DFT results

Task: estimate the DFT-LDA result for monoclinic ordered Y3Al0.5Ga0.5Se2 (C2/m).
Answer: density of states within about 0.4 eV of the Fermi energy 0.300 states/eV per atom

Q: What does vdW-DF3-opt2 give for NaGaGeSe2S2 (C2)?
A: The formation energy from the elements is -0.7 eV atom⁻¹.

Task: estimate the GFN1-xTB (tight binding) result for trigonal TiSi3C4 (P3m1).
Answer: lowest q = 0 optical phonon frequency ν_opt (minus sign if imaginary) 107.9 cm^-1

Task: estimate the PET-MAD-S 1.6 (machine-learned potential) result for Ba2SrIn2As2P2 (Cm).
Answer: shear sound speed (polycrystalline) 2.111 km/s and θD from elastic constants 226.8 K

Task: estimate the DFT (r2SCAN) result for monoclinic RbGaCl3 (C2/m).
Answer: mean high-frequency relative permittivity 2.523 and n∞ (orientational average) 1.588

Q: What does PET-MAD-S 1.6 (machine-learned potential) give for rhombohedral Li5Cl4F (R-3m)?
A: The formation energy from the elements is -2.2 eV atom⁻¹.

Q: What does DFT (r2SCAN) give for orthorhombic SrPtGaSn2 (Fmm2)?
A: The theoretical energy band gap is 0.0 eV.

Task: estimate the DFT-LDA result for BaCaAs2 (P-6m2) (+1% uniaxial strain along [1-100]) (remark: without LO-TO splitting).
Answer: maximum zone-center phonon frequency (no LO-TO splitting) 228 cm^-1

Q: What does PET-OMat-S (machine-learned potential) give for IrNiSn4 (R-3m)?
A: The formation energy from the elements is -0.2 eV atom⁻¹.

Q: What does hybrid DFT (HSE06) give for Cs2KCuF6 (Fm-3m)?
A: The magnetization M is 0.2 Bohr magnetons per atom.

Task: estimate the hybrid DFT (HSE06) result for cubic Cu8SeO3 (F-43m).
Answer: maximum phonon frequency at Γ (simulation cell) 693.2 cm^-1

Q: What does mBEEF give for orthorhombic PbMgSnS3 (Imm2)?
A: The orientationally averaged effective hole mass (harmonic average) is 0.319 m_e.